Calculated properties

Within PBEsol, Co₃Al₂ (R-3m) is found to have an electronic density of states near the Fermi level (within about 0.2 eV) of 0.752 states/eV per atom, a spin polarization near E_F of -53.54 % and a maximum local spin moment of 1.249 Bohr magnetons.

Ga₄Ni₂CoCa (R-3m) was studied in MS-B86bl (remark: doubtful: it includes the strain energy of another functional's geometry), where its ΔE_f equals -0.40 eV/atom.

As₄Se₂S₃ (C2/c) (-3.6% [100] uniaxial strain) was studied in LDA (remark: doubtful), where its k (589 nm) equals 1.446.

Pb3ZrHf2O9 (Cm) was studied in PBEsol, where its ΔE_f equals -2.63 eV/atom.

Within SCAN, NaAgH2S2 (Pm) is found to have a directionally averaged hole effective mass (harmonic mean) of 0.958 m_e.

Within r2SCAN, InSc₃S₆ (Cmc2₁) is found to have a mass per unit volume of 3.547 g/cc, a mean distance to the closest neighbouring atom of 2.507 Å, a lattice parameter a of 10.20 Å, a lattice parameter b of 12.82 Å, a length of lattice vector c of 6.330 Å and a ⟨d_NN⟩ (Sc site, 7-fold coordination) of 2.690 Å.

Within OFR2, V₂PtSe₆ (C2/m) (FM ordering) is found to have an electronic density of states near the Fermi level (within about 0.4 eV) of 0.446 states/eV per atom, a spin polarization near E_F of 49.68 % and a maximum local spin moment of 1.258 Bohr magnetons.

Within r2SCAN+D3(BJ)-ATM+SOC, C₆H₆In₂F₂Se₄ (P-1) (1 GPa) is found to have an average electron effective mass of 0.70 m_e.